{"compound": "(101)-oriented alpha-cristobalite SiO2 with 4.9 Q3 Si-OH surface sites per nm²", "system": "band of the O-H stretch of weakly hydrogen-bonded OH bonded to Si (2 modes per cell) at the reacting site after the step O-SiMe3* + ZrCl4 → O-ZrCl3* + SiMe3Cl (earlier: SiMe3(NMe2) binds at O-H and loses NMe2 as HNMe2), lateral cell size 1.6 nm²", "method": "PBEsol", "remark": "not checked against measurements; the product may have lower forms; rough, from few k-points", "per-cell infrared absorption intensity summed over x and y in the surface plane [km/mol]": 660}